Calculated properties

r2SCAN on HSE06 geometries gives Mn on Ga's site next to interstitial Li in wurtzite GaN in P63mc (charge +1, spin 2, about C1 symmetry, nucleus: Ga with 4 N at 1.89 to 2.01 Å and 1 Li at 2.33 Å, 3.4 Å from the atom with the most spin) (remark: the isotropic part lacks core polarization; in a test radical the isotropic part was over 25% off the all-electron value) an A_iso(⁶⁹Ga) of 22.0 MHz and a b(⁶⁹Ga) (axial hf term, A∥ = a + 2b) of 1.06 MHz.
r2SCAN on HSE06 geometries predicts that the Sn_Ga-V_Ga complex in monoclinic Ga₂O₃ (charge 0, spin 1, on the Ga site with 4 O at a mean 1.84 Å and the Ga site with 4 O at a mean 1.84 Å, about C2h symmetry, nucleus: Ga with 4 O at 1.82 to 1.86 Å, 4.28 Å from the atom with the most spin, mean of 2 alike) (remark: the isotropic part lacks core polarization; in a test radical the isotropic part was over 25% off the all-electron value) has an A_iso(⁶⁹Ga) of -2.91 MHz and a b(⁶⁹Ga) (axial hf term, A∥ = a + 2b) of 0.15 MHz.